Task: estimate the B3LYP-D4/C-PCM result for H₃PO₄-induced Si–O bond scission in Si(CH₃)₂(OH)–OSiH₃ (low-k OSG cluster model) in water (microsolvated by 3 additional H2O, c(etchant) = 1 mol/L, direct path without an adduct) (remark: this method missed its lab check).
Answer: rise in G at 25 °C evaluated between the same two points as the ωB97M-V barrier 100.9 kJ/mol

Task: estimate the HSE06 hybrid DFT result for a tantalum interstitial defect (Taᵢ) in CdI2-type HfS₂ (remark: a lower state may be missing; spin-orbit coupling matters here, and is left out; a less sure level; less sure for a partly filled d or f shell; this method missed its lab check).
Answer: (+2/+3) defect level above the top of the valence band 1.11 eV, (+2/+3) defect level below the bottom of the conduction band 0.73 eV, (+1/+2) defect level above the top of the valence band 1.43 eV and (+1/+2) defect level below the bottom of the conduction band 0.40 eV

Q: What does r2SCAN on HSE06 geometries give for a pair made of an oxygen atom occupying an arsenic lattice site and a gallium-site vacancy (O_As–V_Ga) in zincblende GaAs (charge 0, spin 1, about Cs symmetry, nucleus: As with 4 Ga at 2.45 to 2.48 Å, 4.11 Å from the atom with the most spin, mean of 2 alike) (remark: the isotropic part lacks core polarization; in a test radical the isotropic part was over 25% off the all-electron value)?
A: The isotropic hyperfine coupling to arsenic-75 is 10.4 MHz and the ⁷⁵As anisotropic hyperfine constant b (A∥ = a + 2b) is 8.74 MHz.

Task: estimate the HSE06 hybrid DFT result for Fe on Hf's site in HfZrO4 (Pc) (polar orthorhombic phase, Hf and Zr in alternate (001) planes, charge -1, spin 5/2, about C1 symmetry, nucleus: Fe with 6 O at 1.97 to 2.23 Å, part of the defect and with the most spin).
Answer: spin-up minus spin-down electron count in the atom's Voronoi cell 4.315 electrons, PAW-sphere s spin population of the atom 0.014 electrons, integrated p spin density inside the atomic PAW sphere 0.022 electrons and d contribution to the site's PAW-sphere spin magnetisation 4.227 electrons

Q: What does PBE0-D3(BJ)//ωB97X-D3(BJ) give for the gas-phase ligand exchange SiH2Cl2 + SiH2Cl2 → SiHCl3 + SiH3Cl (remark: not checked against measurements)?
A: The enthalpy of activation at 298 K (singlet pathway, from separated reactants) is 153.9 kJ/mol.

Task: estimate the HSE06 (partly with r2SCAN force constants) + T-matrix and Boltzmann transport result for a substitutional lanthanum dopant (La_C) in diamond (C) (q = +1, defect density 1×10²⁰ cm⁻³, without phonon-carrier scattering) (remark: the same calculation in r2SCAN missed its lab check on dopants that give free carriers; from a small supercell, whose images affect the defect strongly).
Answer: κ_L at 200 K 561 W m⁻¹ K⁻¹, κ_L at 400 K 376 W m⁻¹ K⁻¹ and κ_L at 600 K 350 W m⁻¹ K⁻¹

Task: estimate the PBEsol ΔSCF on r2SCAN+rVV10 geometries result for a surface Mo atom (bonded to 10 Mo, and to C of the adsorbate; level with the adsorbate-free surface's top heavy atom) beside intact adsorbed Ta(NMe2)5 on clean Mo(110) (coverage = 0.89/nm2) (remark: its lab check passed, but had no case like this; partly dissociated, with a bond stretched by over 18%; at best metastable, as a reacted form is lower).
Answer: Mo 3d5/2 core-level binding energy (CLBE, Fermi-level reference, aligned to one measured peak) 227.68 eV and ΔE_B(Mo 3d5/2) relative to the substrate line -0.21 eV

Task: estimate the transition-state theory on HSE06-D3(BJ)//r2SCAN+rVV10 result for the reaction O-[C4H12NSi]* + MoCl5 → O-MoCl4* + [C4H12NSi]Cl at a full inhibitor layer of bis(dimethylamino)dimethylsilane (bound by SiMe2(NMe2)2 + H* → SiC4H12N* + C2H7N; 1.4 per nm²), less one molecule per cell, on Cu₂O(100) with a bridging OH density of 5.6 nm⁻², as a model of the native oxide on Cu (at a gas pressure of 10 Pa, in a 1.43 nm² simulation cell) (remark: not checked against measurements; its electronic state is in doubt; with estimated vibrations).
Answer: log10 of the surface reaction rate constant relative to the adsorbed state, k in s⁻¹, T = 400 °C -10.5

Task: estimate the r2SCAN meta-GGA result for a free-standing 0.81 nm diameter [110] nanowire of ZrN (Fm-3m) (14 atoms per repeat, as Zr7N7) (remark: magnetic here, unlike the bulk, perhaps spuriously; a lower magnetic state may have been missed).
Answer: DOS at E_F 0.206 states/(eV atom)

Q: What does RPBE give for the Si adatom on Si-terminated A15 Mo3Si(111) (bulk-truncated surface, most stable termination) (remark: not checked against measurements; this ideal face wouldn't be stable in equilibrium)?
A: The effective energy of formation at 300 °C with respect to the bulk stoichiometric crystal is -0.61 eV.

Q: What does HSE06 hybrid DFT give for a zinc interstitial defect (Znᵢ) in zincblende GaSb (No. 216) (remark: a lower state may be missing; this method missed its lab check)?
A: The max. stable charge state q is 1 e and the minimum stable charge state is 0.00 e.

Q: What does DFT-LDA give for Al/F co-substituted rutile TiO₂ (1 Ti-site Al and 1 O-site F per 8 f.u.) (most stable arrangement found, (110)-oriented film, +2% in-plane biaxial strain, P1 symmetry, axes of the ideal rutile cell, a ≤ b) (remark: not checked against measurements; undoped rutile TiO2 comes out much too soft; includes local shifts around the defects)?
A: The average a-axis polar displacement of titanium atoms is 0.000 Å, the average Ti polar off-centering along b is 0.007 Å and the mean Ti polar displacement along the c axis is 0.006 Å.